Simulation summary

Cu4Ag3Sn3 (P3m1), (0001)-plane biaxial strain: -3% | r²SCAN | ε⊥ (normal to the (0001) plane): 3.748 %